{"compound": "the transition state of the gas-phase silylation W(CH3)6 + SiH4 → W(SiH3)(CH3)5 + CH4", "system": "singlet path", "method": "ωB97X-D3(BJ)", "interatomic distance R(W-C) of the cleaving bond [angstrom]": 2.33, "Mayer bond order of the breaking W–C bond": 0.80, "interatomic distance R(H-Si) of the cleaving bond [angstrom]": 1.70, "Mayer bond order of the breaking H–Si bond": 0.35, "forming W–Si bond length [angstrom]": 2.69, "W–Si Mayer bond order (forming bond)": 0.59}
{"compound": "product complex of the gas-phase protolysis WH2Cp2 + CH3SH → WH2(CH3S)Cp + CpH", "system": "multiplicity = 1", "method": "ωB97X-D3(BJ)", "d(W–C) for the bond broken by the reaction [angstrom]": 2.22, "Mayer bond order for the tungsten–carbon bond that undergoes cleavage in the reaction": 2.41, "d(H–S) for the bond broken by the reaction [angstrom]": 4.22, "Mayer bond order for the hydrogen–sulfur bond that undergoes cleavage in the reaction": 0.00, "r_W–S (bond formed during the reaction) [angstrom]": 2.46, "MBO of the W–S bond that forms in the reaction": 1.02}